Calculated properties

Q: What does ωB97M-V/SMD//B3LYP-D4 give for hydrolysis of Sn(OH)$_{3}$–OSn(OH)$_{3}$ (a cluster mimicking SnO$_{2}$) at the Sn–O bond promoted by NH$_{3}$(aq) (microsolvated by 3 additional H2O, c(etchant) = 1 mol/L, bond hydrolysis) (remark: this method missed its lab check; the metal has fewer neighbors than in many solids, so may react far more easily than its film; the metal may hold too few waters; ωB97M-V's barriers on metals are below measured ones; forms with a further bridge, which can be much lower, were left out)?
A: The overall free-energy barrier ΔG‡ (25 °C, largest climb from the reactants or any earlier minimum) is 47.2 kJ mol⁻¹ and the lg(k/s⁻¹) per bond from Eyring theory at 25 °C and c(etchant) = 1 mol/L is 4.5.

Q: What does PBE0-D3(BJ)/SMD//B3LYP-D4 give for the oxidation of Si(GeH$_{3}$)(OH)F–GeH$_{3}$ (SiGe model cluster) at the Si–Ge bond by CH3COOOH(aq) (3 additional explicit water molecules, 1 M etchant, stepwise oxidation, alternative to the lowest pathway found) (remark: this method missed its lab check; ωB97M-V's barriers for Ge and SiGe are far above those from measured etch rates)?
A: The overall free-energy barrier ΔG‡ (25 °C, largest climb from the reactants or any earlier minimum) is 59.4 kJ mol⁻¹.

Task: estimate the LC-ωPBE-D3(BJ)/SMD//B3LYP-D4 result for the aqueous cleavage of the Si-N bond of Si(OPO(OH)2)(OH)2-NHSiH3 (a cluster model of nitride in phosphoric acid) by HF2⁻ with NH4⁺ (associative route in 1 M pre-associated etchant with 3 extra explicit solvent waters) (remark: this method missed its lab check; ωB97M-V's Si-N barriers are far below those from measured etch rates).
Answer: overall free-energy barrier ΔG‡ (25 °C, largest climb from the reactants or any earlier minimum) 18.0 kJ mol⁻¹ and log10 of the pseudo-first-order Eyring rate constant per bond in s⁻¹ at 25 °C and 1 mol/L preassociated etchant 9.6

Q: What does DLPNO-CCSD(T)/CBS//B3LYP-D4 plus ωB97M-V/SMD solvation give for the aqueous cleavage of the Si-O bond of Si(OH)F2-OH by two HF (1 M pre-complexed etchant, +3 explicit H2O, associative route, alternative to the lowest route found) (remark: this method missed its lab check)?
A: The overall free-energy barrier ΔG‡ (25 °C, largest climb from the reactants or any earlier minimum) is 48.2 kJ mol⁻¹.

Task: estimate the LC-ωPBE-D3(BJ)/SMD//B3LYP-D4 result for the oxidative attack of HO$_{2}$⁻ on the Si–Si bond of the SiH$_{2}$(SiH$_{3}$)–SiH$_{3}$ cluster model of Si in water (no further explicit waters, etchant at 1 mol/L, an alternative to the lowest path found, multistep oxidation) (remark: this method missed its lab check; rough, as a constrained structure stands in for a saddle; with so few waters the barrier may be far off).
Answer: overall free-energy barrier ΔG‡ (25 °C, largest climb from the reactants or any earlier minimum) 50.4 kJ mol⁻¹

Task: estimate the ωB97M-V/C-PCM//B3LYP-D4 result for the aqueous cleavage of the Si-O bond of Si(OH)F2-OH by F⁻ with NH4⁺ (associative route in 1 M pre-associated etchant with 3 extra explicit solvent waters) (remark: this method missed its lab check).
Answer: overall free-energy barrier ΔG‡ (25 °C, largest climb from the reactants or any earlier minimum) 54.3 kJ mol⁻¹ and log10 of the pseudo-first-order Eyring rate constant per bond in s⁻¹ at 25 °C and 1 mol/L preassociated etchant 3.3

Q: What does LC-ωPBE-D3(BJ)/SMD//B3LYP-D4 give for the aqueous cleavage of the Si-C bond of Si(OH)3-CH2Si(OH)3 (a cluster model of SiC or SiCO) by HF2⁻ (3 further explicit waters, etchant at 1 mol/L, associative path) (remark: this method missed its lab check)?
A: The overall free-energy barrier ΔG‡ (25 °C, largest climb from the reactants or any earlier minimum) is 157.0 kJ mol⁻¹ and the lg(k/s⁻¹) per bond from Eyring theory at 25 °C and c(etchant) = 1 mol/L is -14.7.

Q: What does ωB97M-V/C-PCM//B3LYP-D4 give for HF-mediated scission of the B–N bond in B(NH$_{2}$)(OH)–NHB(NH$_{2}$)$_{2}$ in water (boron nitride cluster model) (plus 3 explicit H2O, etchant conc. 1 M, proceeding associatively) (remark: this method missed its lab check; probably overstates the barrier, as another protonated group would leave first)?
A: The overall free-energy barrier ΔG‡ (25 °C, largest climb from the reactants or any earlier minimum) is 47.9 kJ mol⁻¹ and the lg(k/s⁻¹) per bond from Eyring theory at 25 °C and c(etchant) = 1 mol/L is 4.4.

Q: What does ωB97M-V/SMD//B3LYP-D4 give for the Si(OH)3-NHSi(OH)3 + 2 HF reaction in water (Si–N cleavage, silicon nitride cluster model) (3 further explicit waters, etchant at 1 mol/L, its parts already together, associative path) (remark: this method missed its lab check; ωB97M-V's Si-N barriers are far below those from measured etch rates)?
A: The overall free-energy barrier ΔG‡ (25 °C, largest climb from the reactants or any earlier minimum) is 35.8 kJ mol⁻¹ and the log10 of the pseudo-first-order Eyring rate constant per bond in s⁻¹ at 25 °C and 1 mol/L preassociated etchant is 6.5.

Task: estimate the r2SCAN-D4/SMD//B3LYP-D4 result for the cleavage of the Hf-O bond in Hf(OSiH$_{3}$)$_{2}$(OH)-OSiH$_{3}$ (a model cluster for Hf silicate) by aqueous H$_{3}$PO$_{4}$ (with 3 extra explicit water molecules and 1 M etchant, route where the new group first attaches to the metal) (remark: this method missed its lab check; the metal has fewer neighbors than in many solids, so may react far more easily than its film; the metal may hold too few waters; ωB97M-V's barriers on metals are below measured ones; forms with a further bridge, which can be much lower, were left out).
Answer: overall free-energy barrier ΔG‡ (25 °C, largest climb from the reactants or any earlier minimum) 56.1 kJ mol⁻¹ and lg(k/s⁻¹) per bond from Eyring theory at 25 °C and c(etchant) = 1 mol/L 3.0

Task: estimate the r2SCAN-D4/SMD//B3LYP-D4 result for the aqueous cleavage of the Si-Br bond of Si(SiH3)3-Br (a cluster model of silicon after a halogen's etch) by HF (6 further explicit waters, etchant at 1 mol/L, associative path) (remark: this method missed its lab check; rough, as its top isn't a saddle).
Answer: overall free-energy barrier ΔG‡ (25 °C, largest climb from the reactants or any earlier minimum) 32.0 kJ mol⁻¹ and lg(k/s⁻¹) per bond from Eyring theory at 25 °C and c(etchant) = 1 mol/L 7.2

Task: estimate the ωB97M-V/C-PCM//B3LYP-D4 result for the Ge-Ge bond oxidation of GeH(OH)$_{2}$-GeH$_{3}$ (germanium cluster model) by H$_{2}$O$_{2}$ with F⁻ in aqueous solution (microsolvated by 3 additional waters, 1 M etchant with its components preassociated, oxidation via a stepwise route) (remark: this method missed its lab check; ωB97M-V's barriers for Ge and SiGe are far above those from measured etch rates).
Answer: overall free-energy barrier ΔG‡ (25 °C, largest climb from the reactants or any earlier minimum) 113.1 kJ mol⁻¹ and log10 of the pseudo-first-order Eyring rate constant per bond in s⁻¹ at 25 °C and 1 mol/L preassociated etchant -7.0

Task: estimate the LC-ωPBE-D3(BJ)/SMD//B3LYP-D4 result for Si–Si bond cleavage in the silicon cluster model Si(OH)$_{3}$-Si(OH)$_{3}$ by OH⁻ in aqueous solution (plus 3 explicit H2O, etchant conc. 1 M, proceeding associatively) (remark: this method missed its lab check; B3LYP-D4 and ωB97M-V disagree, so the saddle may be misplaced).
Answer: overall free-energy barrier ΔG‡ (25 °C, largest climb from the reactants or any earlier minimum) 65.6 kJ mol⁻¹ and lg(k/s⁻¹) per bond from Eyring theory at 25 °C and c(etchant) = 1 mol/L 1.3

Q: What does LC-ωPBE-D3(BJ)/SMD//B3LYP-D4 give for wet-etch cleavage of the Si-C bond of Si(OH)$_{3}$-C$_{6}$H$_{5}$ by HF$_{2}$⁻ in water (cluster stand-in for an as-deposited or plasma-exposed low-k film) (plus 3 explicit H2O, etchant conc. 1 M, proceeding associatively) (remark: this method missed its lab check)?
A: The overall free-energy barrier ΔG‡ (25 °C, largest climb from the reactants or any earlier minimum) is 127.2 kJ mol⁻¹ and the lg(k/s⁻¹) per bond from Eyring theory at 25 °C and c(etchant) = 1 mol/L is -9.5.

Task: estimate the LC-ωPBE-D3(BJ)/SMD//B3LYP-D4 result for the wet-etch step in which aqueous HF$_{2}$⁻ cleaves the Si-Si bond of the Si(OSiH$_{3}$)(SiH$_{3}$)$_{2}$-SiH$_{3}$ cluster representing the silicon underlying the native oxide (3 additional explicit water molecules, 1 M etchant, associative pathway, not the lowest path found) (remark: this method missed its lab check).
Answer: overall free-energy barrier ΔG‡ (25 °C, largest climb from the reactants or any earlier minimum) 95.2 kJ mol⁻¹

Task: estimate the ωB97M-V/SMD//B3LYP-D4 result for the aqueous cleavage of the Si-O bond of SiF3-OH by H3PO4 (3 further explicit waters, etchant at 1 mol/L, associative path) (remark: this method missed its lab check; rough, as its top isn't a saddle).
Answer: overall free-energy barrier ΔG‡ (25 °C, largest climb from the reactants or any earlier minimum) 42.0 kJ mol⁻¹, lg(k/s⁻¹) per bond from Eyring theory at 25 °C and c(etchant) = 1 mol/L 5.4 and log k$_{2}$ (Eyring, per bond, k$_{2}$ in M⁻¹ s⁻¹, 25 °C, infinite dilution) 5.4

Q: What does LC-ωPBE-D3(BJ)/SMD//B3LYP-D4 give for bond-breaking attack by aqueous HF, with H$_{3}$O⁺ present, on the Sn–O bond of the Sn-silicate model cluster SnF$_{3}$–OSi(OH)$_{3}$ (extra explicit H2O: 3, etchant: 1 M and pre-associated, path: alternative to the lowest found, first step: metal binds the incoming group) (remark: this method missed its lab check; the metal has fewer neighbors than in many solids, so may react far more easily than its film; the metal may hold too few waters; ωB97M-V's barriers on metals are below measured ones; forms with a further bridge, which can be much lower, were left out)?
A: The overall free-energy barrier ΔG‡ (25 °C, largest climb from the reactants or any earlier minimum) is 46.7 kJ mol⁻¹.

Q: What does r2SCAN-D4/SMD//B3LYP-D4 give for HF attack on a Sc(OH)$_{2}$(H$_{2}$O)-NHSc(OH)$_{2}$(H$_{2}$O) cluster representing ScN with Sc–N bond rupture in aqueous medium (with 3 extra explicit water molecules and 1 M etchant, route where the new group first attaches to the metal) (remark: this method missed its lab check; the metal has fewer neighbors than in many solids, so may react far more easily than its film; the metal may hold too few waters; ωB97M-V's barriers on metals are below measured ones; forms with a further bridge, which can be much lower, were left out)?
A: The overall free-energy barrier ΔG‡ (25 °C, largest climb from the reactants or any earlier minimum) is 39.7 kJ mol⁻¹ and the lg(k/s⁻¹) per bond from Eyring theory at 25 °C and c(etchant) = 1 mol/L is 5.8.

Task: estimate the LC-ωPBE-D3(BJ)/SMD//B3LYP-D4 result for the aqueous cleavage of the Si-Cl bond of Si(SiH3)3-Cl (a cluster model of silicon after a halogen's etch) by HF (6 further explicit waters, etchant at 1 mol/L, associative path) (remark: this method missed its lab check; rough, as its top isn't a saddle).
Answer: overall free-energy barrier ΔG‡ (25 °C, largest climb from the reactants or any earlier minimum) 36.5 kJ mol⁻¹ and lg(k/s⁻¹) per bond from Eyring theory at 25 °C and c(etchant) = 1 mol/L 6.4

Q: What does ωB97M-V/SMD//B3LYP-D4 give for water attack on the SiN_x model cluster Si(OH)$_{3}$-NHSiH$_{3}$ in the aqueous phase with rupture of the Si–N bond (pure water, 6 explicit water molecules added, associative alternative to the lowest pathway identified) (remark: this method missed its lab check; ωB97M-V's Si-N barriers are far below those from measured etch rates)?
A: The overall free-energy barrier ΔG‡ (25 °C, largest climb from the reactants or any earlier minimum) is 77.5 kJ mol⁻¹.

Q: What does PBE0-D3(BJ)/SMD//B3LYP-D4 give for the aqueous cleavage of the V-O bond of VO(OH)2-OVO(OH)2 (a cluster model of V2O5) by F⁻ (3 further explicit waters, etchant at 1 mol/L, a path on which the metal first binds the new group) (remark: this method missed its lab check; the vibrations don't confirm a saddle; the metal has fewer neighbors than in many solids, so may react far more easily than its film; the metal may hold too few waters; ωB97M-V's barriers on metals are below measured ones; forms with a further bridge, which can be much lower, were left out)?
A: The overall free-energy barrier ΔG‡ (25 °C, largest climb from the reactants or any earlier minimum) is 57.0 kJ mol⁻¹ and the lg(k/s⁻¹) per bond from Eyring theory at 25 °C and c(etchant) = 1 mol/L is 2.8.

Q: What does LC-ωPBE-D3(BJ)/SMD//B3LYP-D4 give for aqueous oxalic acid attack breaking the Zr-O bond of Zr(OH)$_{3}$-OZr(OH)$_{3}$ (ZrO$_{2}$ cluster model) (3 further explicit waters, etchant at 1 mol/L, a second alternative to the lowest path found, a path on which the metal first binds the new group) (remark: this method missed its lab check; the vibrations don't confirm a saddle; the metal has fewer neighbors than in many solids, so may react far more easily than its film; the metal may hold too few waters; ωB97M-V's barriers on metals are below measured ones; forms with a further bridge, which can be much lower, were left out)?
A: The overall free-energy barrier ΔG‡ (25 °C, largest climb from the reactants or any earlier minimum) is 47.3 kJ mol⁻¹.

Task: estimate the LC-ωPBE-D3(BJ)/SMD//B3LYP-D4 result for the cleavage of the Zr-O bond in Zr(OSiH$_{3}$)$_{2}$(OH)-OSiH$_{3}$ (a model cluster for Zr silicate) by aqueous H$_{3}$PO$_{4}$ (explicit solvation by 3 extra H2O, etchant conc. 1 M, alternate mechanism to the lowest found, via initial addition of the new ligand to the metal) (remark: this method missed its lab check; rough, as a constrained structure stands in for a saddle; the metal has fewer neighbors than in many solids, so may react far more easily than its film; the metal may hold too few waters; ωB97M-V's barriers on metals are below measured ones; forms with a further bridge, which can be much lower, were left out).
Answer: overall free-energy barrier ΔG‡ (25 °C, largest climb from the reactants or any earlier minimum) 53.7 kJ mol⁻¹

Task: estimate the ωB97M-V/SMD//B3LYP-D4 result for the aqueous oxidation of the Si-Si bond of SiH3-SiH3 (a cluster model of silicon) by H2O2 (1 further explicit water, etchant at 1 mol/L, one-step oxidation) (remark: this method missed its lab check).
Answer: overall free-energy barrier ΔG‡ (25 °C, largest climb from the reactants or any earlier minimum) 135.2 kJ mol⁻¹, lg(k/s⁻¹) per bond from Eyring theory at 25 °C and c(etchant) = 1 mol/L -10.9 and log k$_{2}$ (Eyring, per bond, k$_{2}$ in M⁻¹ s⁻¹, 25 °C, infinite dilution) -10.9